Relaxed structures from a DFT study of O on Sb's site at the Sb core of the 30° Shockley partial in AlSb (F-43m)

They can include metastable forms and reference structures, such as a clean host or a free molecule. Learned potentials proposed many of the starting structures, and made any amorphous part.

The defect in the dipole's cell (Al288OSb287, charge -1), relaxed in r2SCAN:
576
Lattice="23.3494 -21.4254 1.0394 22.1577 21.4254 -0.9375 0 0 17.4789" pbc="T T T"
Sb 13.611 10.233 -0.405
Al 16.15 11.119 -0.264
Al 31.3 11.191 -0.309
Sb 18.714 6.67 -0.219
Sb 26.31 6.679 -0.176
Al 21.245 7.557 -0.176
Al 28.825 7.577 -0.23
Sb 21.229 10.233 -0.188
Sb 28.8 10.255 -0.229
Al 23.756 11.126 -0.178
Sb 16.187 13.805 -0.233
Al 18.727 14.694 -0.151
Al 26.292 14.7 -0.165
Al 26.377 4.003 -0.119
Sb 23.77 13.801 -0.136
Sb 18.802 17.373 -0.056
Sb 26.329 17.371 -0.081
Al 23.983 0.431 0.033
Al 21.344 18.28 -0.026
Al 16.476 0.429 0.073
Al 29.268 -3.118 0.248
Sb 13.986 -0.45 0.172
Al 14.114 -3.106 0.293
Sb 34.467 -3.908 0.415
Al 34.447 -6.615 0.52
Al 11.648 -6.647 0.611
Sb 9.148 -7.57 0.672
Sb 11.62 -3.968 0.703
Al 6.679 -3.141 0.77
Al 37.03 -3.062 0.913
Sb 6.94 -0.482 0.987
Al 4.443 0.45 1.111
Sb 44.927 -0.465 1.177
Al 42.423 0.447 1.239
Sb 4.655 3.122 1.326
Sb 37.203 -0.4 1.372
Al 7.241 3.923 1.422
Sb 7.265 6.624 1.512
Al 37.58 4.093 1.621
Sb 37.615 6.758 1.663
Al 9.801 7.528 1.684
Al 11.769 0.011 1.825
Sb 12.231 2.796 1.756
Sb 35.073 3.266 1.813
Sb 14.838 6.547 1.847
Al 32.583 7.637 1.812
Sb 32.565 10.3 1.844
Al 12.345 11.162 1.753
Al 14.809 3.815 1.913
Sb 30.092 6.689 1.943
Al 17.381 7.493 1.947
Sb 17.402 10.19 1.93
Al 30.154 4.01 2.004
Sb 22.524 6.673 2.013
Al 25.047 7.57 2.008
Sb 25.029 10.249 2.001
Al 19.939 11.099 1.992
Al 27.549 11.159 1.963
Sb 19.974 13.784 2.035
Sb 27.567 13.843 2.004
Sb 32.744 -0.448 2.118
Sb 20.057 3.108 2.055
Sb 27.648 3.11 2.067
Al 22.581 3.997 2.074
Al 22.505 14.686 2.057
Al 25.102 18.27 2.131
Sb 25.291 -0.461 2.212
Al 20.2 0.439 2.237
Al 27.804 0.435 2.176
Sb 22.572 17.365 2.151
Sb 17.692 -0.457 2.287
Sb 20.413 -18.297 2.4
Al 22.937 -17.398 2.362
Sb 22.999 -14.721 2.444
Al 22.988 -6.691 2.446
Sb 22.923 -4.017 2.369
Al 17.847 -3.126 2.399
Al 25.445 -3.132 2.375
Al 17.973 -13.799 2.511
Al 25.53 -13.835 2.453
Sb 25.552 -11.156 2.482
Sb 17.975 -11.129 2.539
Al 28.087 -10.275 2.529
Al 20.493 -10.247 2.486
Sb 20.467 -7.575 2.466
Sb 28.076 -7.594 2.497
Sb 15.342 -4.007 2.5
Sb 30.565 -4.012 2.475
Al 33.092 -3.075 2.53
Al 15.413 -6.673 2.558
Al 30.607 -6.692 2.576
Al 35.059 0.725 2.62
Sb 33.168 -11.194 2.681
Al 12.924 -10.241 2.689
Sb 12.907 -7.573 2.742
Sb 35.718 -7.562 2.737
O 10.254 -0.828 2.722
Al 10.335 -2.704 2.797
Al 7.926 -6.651 2.869
Sb 7.943 -3.955 2.942
Al 38.268 -6.704 2.979
Al 8.641 0.084 3.038
Sb 38.33 -4.022 3.072
Al 40.895 -3.143 3.175
Sb 3.136 -0.476 3.239
Al 0.636 0.451 3.302
Sb 41.164 -0.472 3.404
Al 38.664 0.406 3.508
Sb 8.588 2.852 3.545
Sb 38.805 3.111 3.755
Al 11.077 3.859 3.899
Sb 11.077 6.572 3.888
Al 36.36 7.635 3.868
Al 33.866 4.188 4.008
Sb 33.825 6.829 4.002
Al 13.601 7.517 4.005
Sb 13.61 10.221 3.957
Al 31.303 11.158 4.047
Sb 16.185 3.057 4.139
Sb 18.693 6.642 4.145
Al 28.827 7.575 4.132
Sb 28.794 10.248 4.135
Al 16.145 11.12 4.101
Sb 16.175 13.808 4.137
Sb 31.423 3.113 4.176
Al 18.729 3.961 4.208
Al 26.376 3.997 4.245
Sb 26.313 6.673 4.189
Al 21.227 7.539 4.186
Sb 21.22 10.219 4.177
Al 23.748 11.117 4.187
Sb 23.768 13.795 4.23
Al 18.715 14.693 4.221
Al 26.291 14.695 4.205
Sb 13.577 -0.495 4.288
Al 16.177 0.382 4.346
Al 31.518 0.415 4.327
Sb 23.863 3.105 4.266
Sb 18.78 17.372 4.323
Sb 26.337 17.369 4.298
Al 21.32 18.277 4.346
Sb 21.515 -0.458 4.403
Sb 29.017 -0.46 4.406
Al 24.021 0.434 4.388
Sb 24.188 -18.295 4.54
Al 21.645 -3.129 4.543
Al 19.153 -17.398 4.601
Al 26.732 -17.407 4.55
Sb 26.794 -14.727 4.639
Al 21.735 -13.826 4.636
Sb 24.258 -7.585 4.64
Sb 19.135 -4.018 4.578
Sb 26.729 -4.028 4.582
Al 29.254 -3.124 4.625
Sb 19.214 -14.717 4.678
Al 29.341 -13.855 4.706
Sb 29.367 -11.165 4.725
Sb 21.751 -11.148 4.668
Al 24.277 -10.262 4.662
Al 16.715 -10.242 4.734
Sb 16.69 -7.576 4.721
Al 19.203 -6.688 4.653
Al 26.788 -6.704 4.666
Al 14.05 -3.09 4.679
Sb 14.203 -11.132 4.837
Al 31.905 -10.264 4.84
Sb 31.919 -7.565 4.785
Sb 34.486 -3.907 4.779
Al 11.591 -6.619 4.886
Al 34.454 -6.616 4.886
Sb 11.528 -3.909 4.904
Sb 9.123 -7.599 5.033
Al 6.697 -3.151 5.182
Sb 7.073 -0.494 5.23
Al 35.118 0.723 5.236
Al 37.071 -3.096 5.261
Al 4.521 0.432 5.361
Sb 44.849 -0.465 5.56
Al 42.347 0.448 5.641
Sb 37.435 -0.467 5.72
Sb 4.671 3.103 5.674
Al 7.256 3.897 5.703
Sb 7.271 6.608 5.826
Al 37.604 4.095 5.96
Sb 37.622 6.759 6.032
Al 9.803 7.514 6.037
Sb 35.115 3.242 6.136
Al 12.345 11.157 6.116
Sb 12.389 3.007 6.185
Sb 14.89 6.643 6.225
Al 32.576 7.642 6.214
Sb 32.56 10.3 6.224
Al 14.919 3.953 6.305
Al 30.143 4.013 6.342
Sb 30.084 6.69 6.311
Al 17.425 7.542 6.318
Sb 17.423 10.225 6.296
Al 27.523 11.107 6.334
Sb 20.047 3.1 6.409
Sb 27.639 3.109 6.436
Al 22.574 3.984 6.436
Sb 22.512 6.659 6.377
Al 25.035 7.547 6.372
Sb 25.004 10.22 6.368
Al 19.957 11.116 6.359
Sb 19.984 13.795 6.399
Sb 27.512 13.775 6.38
Al 22.512 14.694 6.422
Sb 17.652 -0.461 6.505
Sb 32.958 -0.389 6.471
Al 20.174 0.428 6.53
Sb 22.572 17.371 6.512
Al 25.095 18.286 6.493
Sb 25.263 -0.465 6.6
Al 27.763 0.435 6.576
Al 22.922 -17.395 6.732
Sb 22.918 -4.019 6.743
Al 17.849 -3.122 6.744
Al 25.438 -3.135 6.746
Al 12.646 0.354 6.684
Sb 20.394 -18.296 6.773
Sb 22.991 -14.717 6.814
Al 25.523 -13.826 6.819
Sb 25.551 -11.147 6.849
Sb 20.465 -7.575 6.841
Al 22.985 -6.692 6.819
Sb 15.354 -4.033 6.823
Sb 30.589 -3.99 6.839
Al 17.976 -13.797 6.877
Sb 17.973 -11.127 6.912
Al 28.088 -10.265 6.895
Al 20.492 -10.247 6.858
Sb 28.084 -7.582 6.865
Al 15.413 -6.699 6.904
Al 30.619 -6.676 6.942
Al 33.122 -3.04 6.887
Sb 33.17 -11.206 7.042
Al 12.922 -10.252 7.018
Sb 12.899 -7.585 7.011
Sb 35.714 -7.565 7.107
Al 7.864 -6.766 7.249
Al 10.373 -3.276 7.246
Sb 7.863 -4.115 7.344
Al 38.261 -6.702 7.358
Sb 38.311 -4.016 7.469
Sb 3.17 -0.457 7.525
Al 40.873 -3.133 7.557
Al 0.663 0.451 7.614
Al 8.01 0.458 7.579
Sb 10.375 -0.665 7.836
Sb 41.07 -0.453 7.823
Al 38.562 0.484 7.967
Sb 8.475 3.089 7.961
Sb 38.785 3.163 8.142
Al 36.355 7.64 8.237
Al 11.069 3.905 8.296
Sb 11.068 6.61 8.269
Sb 13.613 10.243 8.33
Al 33.866 4.066 8.353
Sb 33.849 6.739 8.362
Al 13.604 7.545 8.382
Al 31.29 11.143 8.425
Sb 16.266 3.103 8.519
Sb 31.388 3.139 8.536
Sb 18.724 6.676 8.518
Al 28.817 7.554 8.506
Sb 21.227 10.232 8.549
Sb 28.786 10.226 8.508
Al 16.155 11.126 8.471
Sb 16.187 13.81 8.503
Al 31.603 0.474 8.616
Sb 23.854 3.1 8.635
Al 18.786 4.002 8.584
Al 26.371 3.992 8.616
Sb 26.301 6.665 8.56
Al 21.252 7.557 8.559
Al 23.752 11.119 8.559
Sb 23.756 13.795 8.603
Al 18.727 14.697 8.586
Al 26.273 14.687 8.577
Sb 29.092 -0.45 8.742
Al 16.552 0.441 8.747
Sb 18.797 17.376 8.683
Sb 26.301 17.361 8.664
Al 21.337 18.283 8.714
Sb 14.097 -0.495 8.801
Sb 21.449 -0.456 8.755
Al 23.968 0.426 8.756
Sb 24.192 -18.296 8.895
Al 26.735 -17.403 8.9
Sb 19.117 -4.012 8.941
Sb 26.737 -4.018 8.949
Al 21.63 -3.125 8.91
Al 19.15 -17.389 8.978
Sb 26.796 -14.725 8.993
Al 29.348 -13.873 9.044
Al 21.733 -13.821 9.008
Sb 21.752 -11.144 9.039
Al 24.278 -10.257 9.032
Sb 24.263 -7.58 9.009
Al 19.186 -6.685 9.021
Al 26.793 -6.695 9.033
Al 14.14 -3.169 9.034
Al 29.266 -3.118 8.987
Sb 19.211 -14.71 9.052
Sb 29.37 -11.177 9.08
Al 16.702 -10.246 9.106
Sb 16.67 -7.576 9.092
Sb 14.177 -11.111 9.208
Al 31.904 -10.268 9.201
Sb 31.915 -7.568 9.152
Sb 34.469 -3.908 9.153
Al 11.683 -6.854 9.272
Al 34.448 -6.616 9.256
Sb 11.711 -4.229 9.297
Sb 9.136 -7.631 9.405
Al 6.648 -3.156 9.536
Al 37.033 -3.061 9.651
Sb 6.707 -0.465 9.698
Al 4.263 0.478 9.799
Sb 44.924 -0.462 9.909
Al 42.42 0.447 9.974
Sb 37.21 -0.399 10.114
Sb 4.619 3.137 10.061
Al 7.189 4.005 10.129
Sb 7.244 6.686 10.225
Al 37.578 4.102 10.365
Sb 37.609 6.77 10.413
Al 9.797 7.544 10.419
Sb 12.445 3.077 10.539
Al 12.348 11.171 10.49
Sb 35.072 3.269 10.555
Sb 14.912 6.681 10.592
Al 32.581 7.627 10.555
Sb 32.565 10.287 10.587
Al 14.971 4.001 10.67
Al 30.15 4.005 10.745
Sb 30.088 6.682 10.684
Al 17.447 7.567 10.69
Al 25.044 7.556 10.747
Sb 17.432 10.246 10.67
Sb 25.013 10.23 10.741
Al 19.965 11.129 10.733
Al 27.531 11.118 10.701
Sb 27.527 13.789 10.741
Sb 10.448 -0.658 10.756
Sb 20.07 3.112 10.793
Sb 27.642 3.107 10.806
Al 22.59 3.996 10.812
Sb 22.523 6.67 10.752
Sb 19.983 13.807 10.776
Al 22.512 14.699 10.799
Sb 25.275 -0.461 10.946
Sb 32.746 -0.446 10.859
Al 12.839 0.45 10.934
Al 27.792 0.433 10.914
Sb 22.569 17.375 10.893
Al 25.094 18.282 10.876
Sb 17.733 -0.452 10.993
Al 20.233 0.441 10.959
Sb 20.408 -18.296 11.135
Al 22.93 -17.394 11.094
Sb 22.917 -4.015 11.107
Al 17.874 -3.123 11.136
Al 25.44 -3.133 11.113
Sb 22.997 -14.718 11.179
Al 25.528 -13.83 11.184
Sb 25.55 -11.152 11.216
Al 20.489 -10.246 11.227
Sb 20.461 -7.572 11.206
Sb 28.076 -7.592 11.23
Al 22.983 -6.689 11.185
Sb 15.377 -4.031 11.234
Sb 30.565 -4.011 11.213
Al 17.97 -13.797 11.253
Sb 17.969 -11.127 11.282
Al 28.087 -10.274 11.254
Al 15.417 -6.701 11.295
Al 30.608 -6.691 11.312
Al 33.093 -3.074 11.269
Sb 33.17 -11.182 11.415
Al 12.93 -10.265 11.439
Al 10.411 -3.262 11.41
Al 35.063 0.726 11.36
Sb 12.914 -7.604 11.489
Sb 35.721 -7.554 11.475
Al 7.88 -6.748 11.602
Al 38.272 -6.699 11.718
Sb 7.897 -4.087 11.667
Sb 38.333 -4.017 11.812
Al 8.178 0.458 11.76
Al 40.898 -3.138 11.917
Sb 3.099 -0.462 11.998
Al 0.608 0.454 12.051
Sb 41.178 -0.468 12.151
Al 38.674 0.407 12.252
Sb 8.512 3.088 12.296
Sb 38.807 3.113 12.494
Sb 11.078 6.621 12.633
Al 36.356 7.652 12.625
Al 11.095 3.917 12.665
Sb 33.824 6.832 12.749
Sb 13.616 10.252 12.701
Al 33.866 4.191 12.752
Al 13.612 7.555 12.754
Al 16.155 11.139 12.845
Al 31.31 11.158 12.792
Sb 16.259 3.117 12.898
Sb 31.422 3.115 12.918
Sb 18.725 6.678 12.89
Sb 26.315 6.674 12.931
Al 21.254 7.562 12.931
Al 28.829 7.575 12.875
Sb 21.235 10.238 12.919
Sb 28.799 10.248 12.877
Al 23.76 11.13 12.93
Sb 16.181 13.824 12.88
Al 26.299 14.703 12.944
Sb 23.864 3.107 13.011
Al 18.788 4.002 12.96
Al 26.376 3.998 12.987
Sb 23.777 13.807 12.971
Al 18.723 14.703 12.965
Sb 26.36 17.381 13.026
Sb 29.011 -0.46 13.143
Al 24.018 0.434 13.131
Al 31.514 0.416 13.066
Sb 18.785 17.381 13.067
Al 21.326 18.285 13.093
Sb 13.927 -0.464 13.217
Sb 21.509 -0.453 13.153
Al 16.432 0.451 13.151
Sb 24.169 -18.291 13.276
Al 19.156 -17.397 13.342
Al 26.705 -17.388 13.287
Sb 19.139 -4.015 13.325
Sb 26.727 -4.03 13.321
Al 21.649 -3.125 13.287
Sb 19.216 -14.716 13.419
Sb 26.785 -14.712 13.376
Al 21.738 -13.826 13.377
Al 29.325 -13.824 13.438
Sb 21.751 -11.147 13.407
Al 24.279 -10.262 13.401
Sb 24.257 -7.585 13.378
Al 19.199 -6.686 13.397
Al 26.79 -6.708 13.405
Al 14.101 -3.131 13.406
Al 29.252 -3.124 13.363
Sb 29.363 -11.142 13.46
Al 16.711 -10.241 13.482
Sb 16.685 -7.575 13.473
Sb 31.92 -7.557 13.523
Sb 34.488 -3.904 13.519
Sb 14.192 -11.109 13.613
Al 31.905 -10.254 13.577
Al 34.456 -6.612 13.626
Al 11.627 -6.642 13.66
Sb 11.588 -3.949 13.697
Sb 9.14 -7.601 13.772
Al 6.73 -3.146 13.897
Al 37.073 -3.095 14.002
Sb 7.009 -0.47 14.004
Al 35.12 0.723 13.977
Al 4.486 0.449 14.132
Sb 44.869 -0.46 14.333
Al 42.361 0.448 14.397
Sb 4.641 3.126 14.408
Sb 37.438 -0.466 14.459
Al 7.189 4.009 14.462
Sb 7.251 6.688 14.579
Al 37.606 4.095 14.7
Sb 37.625 6.759 14.776
Al 9.799 7.545 14.784
Sb 12.41 3.068 14.922
Sb 35.117 3.242 14.877
Al 12.347 11.168 14.864
Al 14.939 3.99 15.045
Sb 14.904 6.673 14.966
Al 32.578 7.655 14.961
Sb 17.432 10.242 15.038
Sb 32.562 10.318 14.977
Al 30.144 4.019 15.085
Sb 22.523 6.671 15.124
Sb 30.087 6.698 15.056
Al 17.438 7.562 15.059
Al 25.046 7.562 15.116
Sb 25.02 10.237 15.111
Al 19.966 11.128 15.101
Al 27.539 11.133 15.073
Sb 19.994 13.806 15.142
Sb 27.543 13.806 15.116
Sb 32.958 -0.389 15.208
Sb 20.063 3.111 15.17
Sb 27.64 3.112 15.179
Al 22.586 3.996 15.186
Al 22.524 14.703 15.165
Al 25.123 18.294 15.229
Sb 17.709 -0.454 15.347
Sb 25.261 -0.464 15.344
Al 20.218 0.439 15.317
Al 27.762 0.437 15.317
Sb 22.593 17.381 15.252
Al 12.713 0.433 15.425
Sb 20.397 -18.295 15.515
Al 22.924 -17.395 15.479
Sb 22.919 -4.018 15.487
Al 17.86 -3.122 15.498
Al 25.44 -3.135 15.488
Sb 22.995 -14.717 15.557
Al 17.979 -13.795 15.619
Al 25.526 -13.825 15.568
Sb 25.553 -11.147 15.592
Al 28.091 -10.268 15.645
Al 20.494 -10.247 15.599
Sb 20.465 -7.574 15.583
Sb 28.085 -7.583 15.607
Al 22.986 -6.692 15.559
Sb 15.361 -4.023 15.589
Sb 30.589 -3.99 15.578
Al 33.122 -3.04 15.626
Sb 17.975 -11.125 15.656
Al 15.412 -6.686 15.659
Al 30.619 -6.675 15.683
Sb 33.17 -11.181 15.785
Al 12.912 -10.198 15.801
Sb 12.881 -7.515 15.842
Sb 35.716 -7.556 15.85
Al 7.898 -6.714 15.977
Al 10.42 -3.083 16.003
Al 38.264 -6.697 16.103
Sb 7.934 -4.053 16.061
Sb 38.313 -4.013 16.211
Al 40.876 -3.132 16.301
Sb 3.233 -0.453 16.332
Al 8.142 0.469 16.285
Al 0.708 0.446 16.392
Sb 10.546 -0.492 16.639
Sb 41.072 -0.454 16.569
Al 38.564 0.481 16.708
Sb 8.446 3.118 16.653
Sb 38.79 3.158 16.88
Al 11.024 3.905 17.034
Sb 11.059 6.611 17.001
Al 36.357 7.643 16.977
Al 33.867 4.068 17.092
Sb 33.851 6.742 17.102
Al 13.592 7.531 17.127
Sb 16.239 3.087 17.262
Sb 31.39 3.141 17.275
Al 18.762 3.996 17.333
Al 31.604 0.475 17.354
Sb 23.862 3.106 17.382
Sb 21.468 -0.454 17.532
Sb 29.094 -0.449 17.481
Sb 24.2 -18.297 17.644
Al 19.154 -17.391 17.72
Al 26.742 -17.406 17.657
Sb 26.8 -14.728 17.745
Al 21.737 -13.823 17.75
Sb 24.266 -7.582 17.749
Sb 19.12 -4.012 17.695
Sb 26.74 -4.019 17.69
Al 21.633 -3.125 17.657
Sb 19.215 -14.712 17.791
Al 29.351 -13.874 17.827
Sb 29.37 -11.178 17.84
Sb 21.756 -11.146 17.778
Al 24.282 -10.259 17.775
Al 16.704 -10.238 17.849
Sb 16.672 -7.568 17.842
Al 19.189 -6.684 17.765
Al 26.796 -6.697 17.775
Sb 31.914 -7.566 17.895
Sb 14.182 -11.108 17.956
Al 31.904 -10.265 17.95
